SiO<sub>2</sub> (silicon(IV) oxide) (P3<sub>1</sub>21), α-quartz structure, (0001)[-12-10] shear, all other stress components relaxed; GGA-PBEsol (remark: the indices depend on the axes' setting, which may be turned 180° about c from the usual one; past the first instability in r2SCAN); shear component of the Cauchy stress at an imposed shear strain of 14%: 6.50 GPa; shear component of the Cauchy stress at an imposed shear strain of 17.5%: 8.53 GPa; shear component of the Cauchy stress at an imposed shear strain of 17.9%: 8.78 GPa
substitutional aluminum on an tungsten site in a-W<sub>50</sub>Si<sub>20</sub>N<sub>30</sub>, mean of the per-site values; PBEsol on r2SCAN geometries (remark: not checked against measurements; a learned potential made the glass); substitution energy relative to bulk Al and bulk W: -0.15 eV
amorphous In-Ga-Zn oxide (In:Ga:Zn = 3:1:1), In atom (with a share of the trapped electrons; neighbours O at 2.15, 2.21, 2.27 and 2.28 Å; nearest metal In at 2.80 Å; 1.74 Å from the defect) at an O vacancy (charge 0; the missing O was bonded to 3 In; nearest metals In at 1.7 Å, In at 2.0 Å, In at 2.6 Å, Zn at 3.3 Å and In at 3.6 Å); HSE06 ΔSCF on r2SCAN geometries (remark: not checked against measurements; a learned potential made the glass); ΔBE(In 3d) relative to the In mean in the defect-free film: -0.27 eV
aqueous [Cu(NO3)(OH)(H2O)]⁻, T-shaped, singlet, ligand bound by 1 O; ligand, in any protonation state: nitrate; B3LYP-D4/C-PCM with 12 explicit outer waters; mean Cu–O_ligand bond distance: 2.001 Å; average Cu–OH bond length: 1.926 Å; average Cu–O<sub>w</sub> bond distance: 2.212 Å; number of H-bonds donated by the solute to the outer waters: 2; no. of H-bonds accepted from outer H₂O: 6
La<sub>2</sub>Zn<sub>17</sub> (R-3m), at the r2SCAN equilibrium geometry; HSE06 + Boltzmann transport with a constant mean free path (remark: the same calculation in r2SCAN missed its lab check); ordinary R<sub>H</sub> (B ∥ a, B → 0, 295 K): 2.70 ×10⁻¹⁰ m³/C; normal Hall coefficient at 295 K in a weak magnetic field parallel to c (negative for n-type conduction): 3.71 ×10⁻¹⁰ m³/C; low-field ordinary Hall constant at 295 K, averaged over field directions (positive if hole-like): 3.04 ×10⁻¹⁰ m³/C
amorphous Si3N4 with 4.3 NH2 and 4.3 NH per nm², reaction W(CO)6 → W(CO)5* + CO, 1.16 nm² cell, gas at 10 Pa; transition-state theory on optB88-vdW//r2SCAN+rVV10 (remark: r2SCAN+rVV10 missed its lab check on sticking probabilities; its edge-sharing tetrahedra may be unusually reactive; one patch of a glass that a learned potential made; the slab has a lower form; with estimated vibrations); activation energy of the reaction from the adsorbed state, from the local Arrhenius slope at 250 °C: 1.24 eV; log k (base 10, k in s⁻¹) for the surface reaction from the adsorbed state at 250 °C: 0.4; log10 of the rate constant of the reverse reaction in s⁻¹ at 250 °C: 2.9; decadic logarithm of the reaction probability per incident molecule at 250 °C: -11.0
W (110), bare, reaction Hf(NEtMe)4 → C12H31HfN4* + H* (by C-H scission; Hf(NEtMe)4 = tetrakis(ethylmethylamido)hafnium) at a full inhibitor layer of pyridine (bound by pyridine → C5H4N* + ½ H2; 4.7 per nm²), 1.48 nm² periodic slab, gas held at 10 Pa; transition-state theory on rev-vdW-DF2//r2SCAN+rVV10 (remark: not checked against measurements; an unconfirmed saddle; assumes that the H is carried off; the inhibitors move aside, over an unknown barrier; with estimated vibrations); log10 of the net rate per site in s⁻¹ at 150 °C, ignoring competing reactions: -24.6; log10 of the net rate per site in s⁻¹ at 250 °C, ignoring competing reactions: -21.3; log10 of the net rate per site in s⁻¹ at 350 °C, ignoring competing reactions: -19.0
gas-phase abstraction Ru(cymene)(chd) + H → Ru(cyclo[CH2CHCHCHCHCH])(cymene) + H2, chd: 1,3-cyclohexadiene, cymene: p-cymene; ωB97M-V//ωB97X-D3(BJ) (remark: this method missed its lab check on activation energies); 298 K activation enthalpy for the doublet channel measured from the separated-reactant asymptote: 11.7 kJ/mol
amorphous In-Ga-Zn oxide (In:Ga:Zn = 5:1:6), In atom (bonded to 6 O at 2.13 to 2.27 Å) (the higher in coupling of 2 such), defect-free, quenched sample 1; r²SCAN (remark: such values missed their lab check, which had only other elements; a learned potential made the glass); ¹¹⁵In nuclear quadrupole coupling constant (C_Q): 69 MHz; η<sub>Q</sub>: 0.44
single Co atom on freestanding pristine monolayer GaSe; r2SCAN+rVV10 (remark: not checked against measurements; a trap on the path costs more to leave); penetration barrier through the sheet from the landing site: 0.04 eV
bare (110)-oriented molybdenum surface, ordered monolayer of the carboxylic acid C12H24O3 (R-COOH → RCOO* + ½ H2, R = 11-hydroxyundecyl); r2SCAN+rVV10 on rev-vdW-DF2 geometries (remark: this kind of calculation missed its lab check; at one density or more, a carboxylate has bent over, and binds through its carbon too); packing density with the lowest energy per molecule among 3.58, 4.09 and 4.77: 3.58 molecules/nm²
amorphous InGaZnO<sub>4</sub> surface at a coverage of 6.9 OH per nm², surface In atom (bonded to 4 O, and to F of the adsorbate; 1.4 Å below the adsorbate-free surface's top heavy atom) beside intact adsorbed SiF4, adsorbed at a surface density of 0.86 × 10¹⁴ per cm²; PBEsol ΔSCF on r2SCAN+rVV10 geometries (remark: its lab check passed, but had no case like this; one small patch, and a learned potential made the glass; the surface is metastable, as it has a lower form; a bond of the surface opens); In 3d5/2 CLS relative to the substrate component: 1.05 eV
H:Si(001)-2×1, cell's unreacted Si-H bonds (14, held in place) around the step BH3(g) + H* → BH2* + H2(g) (at a surface Ge atom next to Si), supercell cross-section 2.4 nm²; PBEsol Born charges (remark: not checked against measurements; rough, from few k-points); total IR intensity of their stretching modes before the reaction step (electric field normal to the surface): 187 km/mol
the gas-phase dissociation Te(vinyl) → Te + C2H3; ωB97M-V//ωB97X-D3(BJ) (remark: not checked against measurements); 0 K bond dissociation energy: 2.66 eV
NbCl<sub>5</sub> on an otherwise clean Rh(111) surface, associative (non-dissociative) adsorption at 1.01 nm⁻²; rev-vdW-DF2 (remark: the same calculation in r2SCAN+rVV10 missed its lab check; at best metastable, as a reacted form is lower in r2SCAN+rVV10); E<sub>slab</sub>+ads − E<sub>slab</sub> − E<sub>ads</sub>,free: -3.40 eV
Ru(0001) with 6.0×10¹⁴ Cl/cm² on its terrace, etch step *RuCl2 + *Cl → RuCl3(g) (the Ru is an adatom, and takes Cl from the terrace), 1.01 nm^2 surface supercell; rev-vdW-DF2//r2SCAN+rVV10 (remark: not checked against measurements; the open-shell product is less sure); reaction energy including product desorption: 4.43 eV; desorption energy of the gaseous product from its lowest adsorbed form found: 4.64 eV
polar orthorhombic (space group No. 29) HfO<sub>2</sub> co-substituted with Al (12.5% of cation sites) and Ge (6.25% of cation sites) plus compensating O-site vacancies (3.12% of O sites), stress-free, single Hf<sub>26</sub>Al<sub>4</sub>Ge<sub>2</sub>O<sub>62</sub> special quasirandom structure, lowest-barrier path found without constraints for polarization reversal in 32 formula units; HSE06 on r2SCAN+rVV10 geometries (remark: the polar phase is strongly distorted); calculated energy band gap (at the transition state): 5.3 eV
rock salt titanium(III) nitride, point defect Co<sub>Ti</sub>; r²SCAN (remark: not checked against measurements); isotropic elastic dipole (positive for lattice expansion): -1.3 eV
m-hafnium dioxide, point defect Co<sub>Hf</sub>, charge +1, spin 1, about C1 symmetry, nucleus: Co with 6 O at 1.83 to 2.06 Å, part of the defect and with the most spin; PBEsol on HSE06 geometries (remark: not checked against measurements; a lower, rearranged state exists; the ground state is unsure; another electronic state than HSE06's); ⁵⁹Co nuclear quadrupole coupling constant: -51.9 MHz
gas-phase DEA channel As(NH<sub>2</sub>)<sub>2</sub> + e⁻ → As(NH<sub>2</sub>)⁻ + NH<sub>2</sub>; B2GP-PLYP-D3(BJ)//ωB97X-D3(BJ) (remark: not checked against measurements); thermodynamic threshold energy at 0 K: 2.14 eV
reaction cyclo[CCCCHCHCH]* → CCHCHCHCC* on Si-terminated tetragonal WSi2(112); r2SCAN+rVV10//rev-vdW-DF2 (remark: not checked against measurements); ΔE of reaction with adsorbates at infinite separation: 0.83 eV
gas-phase ion-pair formation e⁻ + Sn(allyl)Me3 → SnMe3⁺ + allyl⁻ + e⁻; B2GP-PLYP-D3(BJ)//ωB97X-D3(BJ) (remark: not checked against measurements); thermodynamic threshold energy at 0 K: 8.19 eV
ClF<sub>3</sub> on the clean rutile SnO<sub>2</sub>(110) surface, associative (non-dissociative) adsorption at 0.78 nm⁻²; r2SCAN+rVV10 (remark: at best metastable, as a reacted form is lower in r2SCAN+rVV10); slab deformation energy: 0.15 eV; adsorbate distortion energy: 0.38 eV; interaction energy of the deformed adsorbate and surface: -1.66 eV; non-local dispersion part of the adsorption energy: -0.26 eV; ΔZPE of adsorption: 0.03 eV; highest harmonic wavenumber of the adsorbate: 740 cm-1
solid W(C4H6F3O)4O (C4H6F3O has SMILES CC(C)([O-])C(F)(F)F), molecular crystal, space group C2/c, Z = 2 in the primitive cell; r2SCAN-D4//rev-vdW-DF2 (remark: the same calculation in rev-vdW-DF2 missed its lab check on differences between like compounds); sublimation energy excluding zero-point and thermal contributions: 115.4 kJ/mol; Δ<sub>sub</sub>H at 298 K: 111.3 kJ/mol; van der Waals (D4) contribution to the static-lattice sublimation energy: 73.5 kJ/mol
cubic scandium(III) oxide (Ia-3), (V<sub>O</sub>–F<sub>O</sub>) defect complex, global-minimum configuration found for each charge state; r²SCAN (remark: its two charges lie on unlike sites or axes; one charge would lose its carrier to a band; not checked against measurements); (0/−1) thermodynamic transition level above the valence band edge: 4.60 eV; pressure dependence of the (0/-1) level above E<sub>V</sub>, d(E<sub>T</sub> − E<sub>V</sub>)/dP: 19 meV/GPa; pressure coefficient of the (0/-1) transition level relative to the conduction band, as depth below the CBM: -11 meV/GPa
gas-phase dissociative electron attachment e⁻ + TeCl(OiPr) → Te(OiPr) + Cl⁻; ωB97M-V//ωB97X-D3(BJ) (remark: not checked against measurements); thermodynamic threshold energy at 0 K: -0.87 eV
HfZrO<sub>4</sub> (hafnium zirconate) (Pc), (H<sub>i</sub>–H<sub>i</sub>) defect complex, polar orthorhombic, layer-by-layer Hf/Zr ordering on (001), defect charge -2; r²SCAN (remark: such values missed their lab check, which had only other elements; the frozen core may make Hf's shifts 10 to 20% too large); initial-state Hf 4f core-level binding energy shift relative to the pristine crystal for an atom 2.5 Å from the defect center: -0.47 eV; initial-state Hf 4f core-level binding energy shift relative to the pristine crystal for an atom 2.8 Å from the defect center: -0.08 eV
amorphous In-Ga-Zn oxide (In:Ga:Zn = 2:1:1), O atom (bonded to 1 In, 1 Ga and 1 Zn; to 2 In, 1 Ga and 1 Zn without the defect; 2.76 Å from the defect) at interstitial H (charge -1; as H on metal; nearest metals In at 1.8 Å, Zn at 2.0 Å, In at 2.8 Å, In at 2.9 Å and Ga at 2.9 Å); HSE06 on r2SCAN geometries (remark: such values missed their lab check; a learned potential made the glass; usually not the lowest form at this charge); NQCC C_Q for ¹⁷O: -4.36 MHz
gas-phase dissociation ZnMe2(NH3)⁺ → ZnMe2 + NH3⁺; ωB97M-V//ωB97X-D3(BJ) (remark: not checked against measurements); ΔE<sub>diss</sub>(0 K): 2.63 eV
intermediate complex in the ligand exchange TiBr<sub>4</sub> + AlH(CH<sub>3</sub>)<sub>2</sub> → TiHBr<sub>3</sub> + Al(CH<sub>3</sub>)<sub>2</sub>Br in the gas phase, singlet state, old and new bonds both present; r2SCAN-D4//ωB97X-D3(BJ) (remark: not checked against measurements); 298 K enthalpy referenced to the isolated reactants: -81.9 kJ/mol
P replacing N at the 180° (11-20) DW in wurtzite-phase AlN, one defect of charge 0 per 107 Å² of armchair inversion boundary; r2SCAN on r2SCAN+rVV10 geometries (remark: not checked against measurements); domain-wall binding energy of the defect (positive = bound): 0.029 eV; magnitude of ΔE between the domains on either side of the wall: 0.000 eV
the gas-phase dissociative electron attachment e⁻ + SiF3(Me-amd) → SiF3⁻ + Me-amd, Me-amd: N,N'-dimethylacetamidinato; ωB97M-V//ωB97X-D3(BJ) (remark: not checked against measurements); thermodynamic threshold energy at 0 K: 2.25 eV